We ran PBEsol+D3(BJ) on C10H12N2O4 (#2) and found that its orientationally averaged effective hole mass (harmonic average) is 2.142 m₀.
We ran PBEsol on Ba1 S6 Ta2 (#12) (-1% biaxial strain in the (100) plane) and found that its orientationally averaged effective hole mass (harmonic average) is 0.464 m₀, its E(ε) − E(0) is 1.600 meV per atom and its mean in-plane stress σ_∥ (positive = tensile) is -0.817 GPa.
We ran rVV10 on C2H6Cl5SeTa (#36) (at 1 GPa) and found that its orientationally averaged effective hole mass (harmonic average) is 3.018 m₀.
We ran r2SCAN on Ca1 Pb1 Sn1 Sr1 Te4 (#10) (+2% uniaxial strain along [010]) and found that its orientationally averaged effective hole mass (harmonic average) is 0.302 m₀.
When Al1 Au1 O2 (#33) (on the lattice of AgAlO2) is calculated with vdW-DF-C09, the orientationally averaged effective hole mass (harmonic average) is 2.662 m₀.
When C3 Lu1 Y3 (#9) is calculated with r2SCAN, the orientationally averaged effective hole mass (harmonic average) is 0.229 m₀.
We ran PBEsol on Bi2 O6 U1 (#164) (+1% biaxial strain in the (0001) plane) and found that its orientationally averaged effective hole mass (harmonic average) is 1.470 m₀, its E(ε) − E(0) is 2.046 meV per atom and its mean in-plane stress σ_∥ (positive = tensile) is 2.398 GPa.
When Ag1 La2 Li1 O2 Te2 (#115) is calculated with PBEsol, the orientationally averaged effective hole mass (harmonic average) is 0.400 m₀.